DFT results

Calculations on two-step rhodium thermal ALD on a Rh(111) substrate with a Rh(hfacac)(CO)2–Si2H6 pulse sequence (doses: 10 Pa for 2 s then 100 Pa for 10 s, with 5 s purges, hfac: hexafluoroacetylacetonate) with a mean-field microkinetic model on optB88-vdW//rev-vdW-DF2 (worse than guessing on published processes) (remark: this model missed its lab check; the model has no sink for the precursor's carbon, so any that stays limits growth; no growth of Rh, with solid Si favoured; that may be false, as this functional puts deposition too far uphill; not yet steady) yield a net Rh deposition per ALD cycle at 100 °C of 0.0062 atoms/nm² and a net Rh deposition per ALD cycle at 200 °C of 0.00 atoms/nm².